Computed values

formula, space group, system, expt., method, remark, result
rhombohedral Bi2Te3, R-3m, -, "electron mass 0.58 m_e (tetradymite, density-of-states)", r²SCAN+D3(BJ), -, mean electron effective mass 0.12 m_e
SnTiHfS₆, R3, -, -, HSE06+D3(BJ), -, calculated smallest direct gap 1.583 eV; hole mass (harmonic mean over directions) 0.726 m_e
ZrSe2, Pca21, -, ZrSe2 (P-3m1): band gap 1.2 eV, rev-vdW-DF2, -, calculated band gap 0.6 eV
CoCrLiIO₆, R3, -, -, RPA@r²SCAN, doubtful: it includes the strain energy of another functional's geometry, energy of mixing from LiCo2IO6 and LiCr2IO6 in the R3 structure 25.42 meV/atom
K2SrCd2O4, C2/m, "(010) surface, 7.4 Å film", -, r²SCAN, -, ionization energy 4.1 eV
FeMn₃Nb₄, Pmmm, "point defect Nb_Mn (q = 0) (site 2 of 2), 32-atom supercell", -, r²SCAN, -, density of states within about 0.4 eV of the Fermi level 0.578 states/eV per atom; spin polarisation near the Fermi level 21.69 %; net spin moment of the cell 3.631 μB; largest spin moment on one atom 1.760 μB
Pt₂RhY, P4/mmm, "point defect V_Pt (q = 0), 32-atom supercell", -, HSE06, -, density of states within about 0.4 eV of the Fermi level 0.659 states/eV per atom
SnCu₂MgTe₄, P4̄2m, "point defect V_Sn (q = 0), 32-atom supercell", -, HISS, -, density of states within about 0.4 eV of the Fermi level 0.340 states/eV per atom
CuNbTe₂(010), P2₁/m, t_film = 5.7 Å, -, r²SCAN+SOC, -, calculated band gap 0.3 eV
TaNb5V2C4, Pm, "neutral V vacancy (site 1 of 2), 24-atom cell", -, HSE06, -, density of states within about 0.4 eV of the Fermi level 0.378 states/eV per atom
SnTi₂, P6₃/mmc, "point defect Y_Sn, 1 out of 12", -, r²SCAN, -, substitution energy 2.8 eV
AgF2, -, "(010) film, about 11 Å thick, with Br for the outermost F", -, optB88-vdW, doubtful, density of states within about 0.2 eV of the Fermi level 0.565 states/eV per atom
Pb₄MgS₄Se(110), C2/m, t_film = 11.6 Å, -, r²SCAN, -, ionization energy 4.9 eV
FeN₄(110), P1̄, t_film = 3.6 Å, -, r²SCAN, -, largest spin moment on one atom 2.526 μB
Ni₂ZrSi₂(100), I4/mmm, t_film = 5.6 Å, -, PBEsol, -, work function 4.6 eV
AuBi2Sb, R-3m, -, -, r²SCAN, -, lattice constant a 4.335 Å; lattice constant c 21.01 Å